Calculated properties

intermetallic TiNi2Zn3 (#227)
functional: r2SCAN
remark: metallic, and in good metals electrons carry most of the heat
Pugh's ratio B/G: 2.74
longitudinal sound velocity: 5.05 km/s
transverse elastic wave velocity v_t: 2.50 km/s
average sound speed v_avg: 2.81 km/s
θ_D: 352 K
κ_min: 0.99 W m-1 K-1

LiBaGe2 (lithium barium germanide) (#62)
functional: r2SCAN
bare plasma frequency ω_pl: 2.88 eV
rms electron group velocity at E_F: 6.24 ×10⁵ m/s
ρ_0 × λ: 38.9 ×10⁻¹⁶ Ω m²
min. plasma freq.: 0.87 eV
largest principal plasma frequency: 3.60 eV
ρ_0λ along the best axis: 24.0 ×10⁻¹⁶ Ω m²

Y2AgIn (Fm-3m)
functional: r2SCAN
CIELAB lightness: 74
CIELAB a* (+ red, − green): 0.00
yellowness (b*): 0.00
colour coordinate C* (CIELAB): 0.00

BaIn2SnBi2 (Pmc21)
functional: r²SCAN+rVV10
N_6p(E_F) of Bi in states/(eV·Bi atom): 0.23

Co3PdSb12 (cobalt palladium antimonide) (#148)
functional: r2SCAN
bare plasma frequency ω_pl: 1.75 eV
rms electron group velocity at E_F: 3.23 ×10⁵ m/s
ρ_0 × λ: 55.9 ×10⁻¹⁶ Ω m²
min. plasma freq.: 1.70 eV
largest principal plasma frequency: 1.78 eV
ρ_0λ along the best axis: 54.0 ×10⁻¹⁶ Ω m²

intermetallic Y8NiAu2 (#12)
functional: r2SCAN
Bader volume averaged over Y sites: 21.3 Å³
Bader volume averaged over Ni sites: 39.5 Å³
Bader volume averaged over Au sites: 41.9 Å³

intermetallic Y2Mg3Ga2 (#12)
functional: r2SCAN
interband imaginary permittivity ε″ at 3 eV: 11
interband imaginary permittivity ε″ at 5 eV: 6.1

Ca3Pt7Si2 (R-3m)
functional: r2SCAN
resistivity–mean free path product along the worst axis: 26.2 ×10⁻¹⁶ Ω m²